bare TiN(100) versus amorphous SiO2 with 4.1 OH per nm², initial uptake of WF6 after the inhibitor acetylacetone (enol) (100 Pa; a layer with a one-molecule gap in each cell wherever it stays), precursor at 10 Pa; transition-state theory on optB88-vdW//r2SCAN+rVV10 (no better than guessing on published processes) (remark: r2SCAN+rVV10 missed its lab check on sticking probabilities; first steps on ideal surfaces, not a film's selectivity; one patch of a glass that a learned potential made; the slab has a lower form; this approach missed its lab check on selectivity; uptake on TiN(100) is rough); log10 of the uptake rate on TiN(100) over that on SiO2 (250 °C) 6.3; log10 of the uptake rate on TiN(100) over that on SiO2 (400 °C) 6.0; log10 of the uptake rate on TiN(100) over that on SiO2 (550 °C) 5.7